Computed values

* MgCdZn2Te4 (space group Amm2), Cu substituting for Zn, 1 in 8: PET-OMat-S (machine-learned potential) ΔE_sub 0.92 eV
* Y5Ge3O (space group P63/mcm), Lu substituting for Y (8-fold site), 1 in 20: PET-OMAD-S (machine-learned potential) ΔE_sub 0.13 eV
* chalcopyrite InCuTe2, point defect Lu(In), site fraction 1/8: BEEF-vdW (remark: doubtful: it includes the strain energy of another functional's geometry) ΔE_sub -1.52 eV
* Hf4ZnGeC2 (space group P-6m2), Ta substituting for Hf (site 2 of 2), 1 in 16: MS1 (remark: doubtful: it includes the strain energy of another functional's geometry) ΔE_sub 0.31 eV